{"compound": "CeTiGe (100) surface", "space_group": "P4/nmm, tetragonal", "system": "4.0 Å thick", "method": "HSE", "N(E) within ~0.2 eV of E_F [states/eV per atom]": 0.365, "DOS spin polarization near E_F [%]": -15.52, "largest local magnetic moment (spin contribution) [μ_B]": 0.977}
{"compound": "Co2PtNi3", "space_group": "Amm2", "system": "(010) surface, 3.9 Å film", "method": "optPBE-vdW", "N(E) within ~0.2 eV of E_F [states/eV per atom]": 1.563, "DOS spin polarization near E_F [%]": -76.81, "largest local magnetic moment (spin contribution) [μ_B]": 1.967}
{"compound": "MnBiSe₂Br", "system": "(001)-oriented film, thickness ≈ 13 Å, In substituted for the outermost Bi", "method": "HSE", "N(E) within ~0.2 eV of E_F [states/eV per atom]": 0.132, "DOS spin polarization near E_F [%]": 96.54, "largest local magnetic moment (spin contribution) [μ_B]": 4.424}
{"compound": "Pt₂Cu (001) surface", "space_group": "I4/mmm, tetragonal", "system": "11.2 Å thick", "method": "HSE12", "N(E) within ~0.2 eV of E_F [states/eV per atom]": 0.570}